DFT results

Crystal, Space group, System, Functional, Ionisation energy [eV]
AlB3P4, C2/m, "sheet, 1 layer", r2SCAN meta-GGA, 5.50